DFT results

According to LDA, Ni$_2$Al in I4/mmm has a density of states within about 0.2 eV of the Fermi level of 0.599 states/eV per atom and a mean Fermi velocity of 4.101 10⁵ m/s.
At the HSE06 level, TaPt$_2$Cu in P4/mmm shows a density of states within about 0.2 eV of the Fermi level of 0.355 states/eV per atom and a mean Fermi velocity of 8.324 10⁵ m/s.
At the PBEsol level, Sr$_2$TiBiO$_6$ in R$\bar{3}$ shows a density of states within about 0.2 eV of the Fermi level of 0.237 states/eV per atom.
At the r²SCAN level, BaRu$_2$Ge$_2$ in Fddd (+3% (010) biaxial strain) shows a density of states within about 0.2 eV of the Fermi level of 0.269 states/eV per atom, an energy relative to the unstrained cell of 19.71 meV/atom and a mean in-plane stress, positive in tension of 4.720 GPa.
According to PBEsol, Fe$_3$PtNi$_4$ in Pmmm has a density of states within about 0.2 eV of the Fermi level of 0.875 states/eV per atom, a spin polarisation near the Fermi level of -57.71 % and a largest spin moment on one atom of 2.832 μB.
At the MVS level, TiTaRe$_3$ in Fmm2 (external pressure of 20 GPa) shows a density of states within about 0.2 eV of the Fermi level of 0.492 states/eV per atom.
According to PBEsol, B20 CrGe in P213 (at 9 GPa) has a density of states within about 0.2 eV of the Fermi level of 1.001 states/eV per atom, a spin polarisation near the Fermi level of 18.05 % and a largest spin moment on one atom of 0.546 μB.
According to HSE06, Nb4Ru5Ag in C2/m has a density of states within about 0.2 eV of the Fermi level of 0.391 states/eV per atom.